First-principles data

crystal, space group, system, functional, remark, quadrupole coupling eQVzz/h of ²⁷Al [MHz], net spin on the atom (in its Voronoi cell) [electrons]
wurtzite AlN, P63mc, "Mg on Al's site, charge 0, spin 1/2, about C3v symmetry, nucleus: Al with 4 N at 1.87 to 1.91 Å, 1.91 Å from the atom with the most spin, mean of 3 alike", DD-PBE0 on HSE06 geometries, -, 5.62, -0.004
sapphire (Al₂O₃), -, "fluorine atom occupying an oxygen lattice site adjacent to a hydrogen interstitial defect, charge -1, spin 1/2, about C1 symmetry, nucleus: Al with 1 F at 1.82 Å and 5 O at 1.91 to 2.06 Å, 2.66 Å from the atom with the most spin", DD-PBE0 on HSE06 geometries, this charge is never the stable one, 3.70, 0.156